At the DFT-HSE06 level, a (110) film of BaY2Ag3 (about 8 Å thick (on the ordered crystal's own axes)) shows an electronic density of states near the Fermi level (within about 0.2 eV) of 0.820 states/eV per atom. According to DFT-r2SCAN, the (110) face of AlAu4 [#87] (t_film = 10.2 Å) (remark: doubtful) has an electronic density of states near the Fermi level (within about 0.2 eV) of 0.241 states/eV per atom. According to BEEF-vdW, Pd12WV2 [#87] has an electronic density of states near the Fermi level (within about 0.4 eV) of 0.968 states/eV per atom and an energy relative to the composition-weighted average of VPd4 and WPd4 in their I4/m forms of -0.702 meV/atom. At the r2SCAN+rVV10 level, Pb on the In site in CuAu-ordered copper indium sulfide [#115] (substitution level 1/8) shows a substitutional energy of 1.52 eV. According to PET-OMat-S (machine-learned potential), MgTl2SiTe2Se2 [C2] has a bulk modulus B of 14 GPa. At the HISS level, In5Ga3P4As4 [R3m] shows a calculated largest gap near E_F of 1.140 eV and a calculated E_LUMO − E_HOMO of 1.140 eV. At the PET-OMAD-S (machine-learned potential) level, Cd4ZnMgS2Se4 [#8] shows a Hill-averaged shear modulus G_H of 16.90 GPa, a Hill-averaged Young's modulus of 45.93 GPa, a highest zone-center phonon frequency of the computed cell of 331.0 1/cm, an energy relative to the composition-weighted average of MgZn5S2Se4 and MgCd5S2Se4 in their Cm forms of 3.825 meV/atom, a Poisson's ratio from the Hill-averaged bulk and shear moduli of 0.359 and an aggregate compressional wave velocity V_P of 3.929 km/s. According to DFT-HSE06, the (100) surface of AcZnPO [P4/nmm] (18.3 Å film) has an E_vac − E_VBM of 4.03 eV. According to vdW-DF2, RhCo2Ni [I4/mmm] has a net spin moment of 1.20 μ_B/atom. According to DFT-r2SCAN, Al2CuAsSe2 [#119] has a formation energy per atom of -0.70 eV per atom. According to DFT-HSE06, La substituting for Sc in a sheet of ScInS3 (1 in 4) (remark: doubtful) has an electron affinity of 4.00 eV. At the DFT-r2SCAN level, neutral Zn on the Mg site (4-fold site) in Al4Zn4Mg5 [#2] (26-atom supercell, elemental reference states) shows an E_f of 0.05 eV. According to TM, the neutral Rh vacancy in Ag2RhMg3 [#164] (48-atom supercell, elemental reference states) (remark: doubtful: it includes the strain energy of another functional's geometry) has an E_f of 1.23 eV. According to rVV10, TiCr2TeS5 [Cm] has an electronic density of states near the Fermi level (within about 0.4 eV) of 0.477 states/eV per atom, a spin polarization around the Fermi energy of 57.24 %, a maximum local spin moment of 2.354 μ_B and an energy relative to the composition-weighted average of TiCr2Te6 and TiCr2S6 in their C2/m forms of -24.09 meV/atom. At the DFT-HSE06 level, In3P2As [#119] shows an atomic volume of 26.6 Å3/atom. At the PET-OMAD-S (machine-learned potential) level, Y8C2SeS3 [#12] shows a Hill-averaged shear modulus G_H of 43.49 GPa, a Hill-averaged Young's modulus of 109.1 GPa, a highest zone-center phonon frequency of the computed cell of 451.9 1/cm, an energy relative to the composition-weighted average of Y4CS2 and Y4CSe2 in their Cmmm forms of 3.589 meV/atom, a Poisson's ratio from the Hill-averaged bulk and shear moduli of 0.255 and an aggregate compressional wave velocity V_P of 5.252 km/s. At the PBEsol+DMFT level, Cu on the Si site in CsCl-type cobalt monosilicide [#221] (substitution level 1/16) shows a largest screened d-shell local moment in the paramagnetic phase of 0.270 μ_B and a largest unscreened (instantaneous) d-shell local moment of 1.324 μ_B. At the DFT-r2SCAN level, Au3SrSi2 [#12] shows an electronic density of states near the Fermi level (within about 0.4 eV) of 0.355 states/eV per atom. At the DFT-r2SCAN level, a neutral In vacancy in InAl5PAs5 [P3m1] (48-atom cell, from the pure elements) (remark: doubtful) shows an E_f of 3.14 eV. At the DFT-r2SCAN level, Sr substituting for Ca in CaPdCuZn [R3m] (1 in 8) shows a lattice parameter along the a axis of 4.295 Å, a lattice parameter c of 14.84 Å, an avg. dopant–NN distance (14 neighbors) of 3.330 Å and a volume change per atom of 1.396 %. According to OFR2, ZrCuGa [F-43m] has an electronic density of states near the Fermi level (within about 0.4 eV) of 0.211 states/eV per atom. At the DFT-r2SCAN level, Fe4TaHf3 [#123] shows a lattice parameter along the a axis of 3.108 Å and a lattice parameter c of 12.48 Å. According to rVV10, a sheet of Bi2In2Sb2Te9 [C2/m] (1 layer) has an electron affinity of 4.95 eV. At the DFT (LDA) level, AlNiMnNb [#216] shows an atomic volume of 12.6 Å3/atom.